When Ba1 O8 V2 Zr1 (No. 164) is calculated with DFT (r2SCAN), the strongest IR peak position is 732 cm^-1, the IR intensity of the most intense mode is 9585 km/mol, the total IR intensity is 16199 km/mol and the maximum polar-mode LO frequency ωLO is 988 cm^-1.